Formula; Space group; Functional; Remark; a-axis phonon-limited resistivity at 295 K [μΩ-cm]; ρ_b(295 K), phonon-limited [μΩ-cm]; Phonon-limited electrical resistivity along c at 295 K [μΩ-cm]; Phonon-limited electrical resistivity at 295 K, averaged over directions [μΩ-cm]
Ta3B4; Immm; PBEsol + Boltzmann transport; the same calculation in r2SCAN missed its lab check; 7.24; 9.40; 10.4; 8.82